Calculated properties

According to GGA-PBEsol, Hf5SiN8 in #216 has a bulk modulus of 238 GPa. At the r²SCAN+rVV10 level, indium nitride in #194 shows a bulk modulus of 177 GPa. Experimentally, InN (wurtzite, P63mc) has a bulk modulus of 125 GPa (X-ray diffraction). According to MACE-MPA-0 (machine-learned potential), SnSiO3 in R-3 has a bulk modulus of 66 GPa. According to PET-OMat-S (machine-learned potential), hexagonal tungsten disilicide in #180 has a bulk modulus of 214 GPa. Experiment gives WSi2 (I4/mmm) a bulk modulus of 222 GPa.